{"formula": "[VCl2(H2O)4]+ in water", "case": "octahedral, spin multiplicity 3", "xc": "B3LYP-D4/C-PCM with no outer waters", "minimum V–Cl bond length [angstrom]": 2.338, "maximum V–Cl bond length [angstrom]": 2.343, "shortest vanadium–water bond length [angstrom]": 2.048, "longest V–OH2 bond length [angstrom]": 2.067}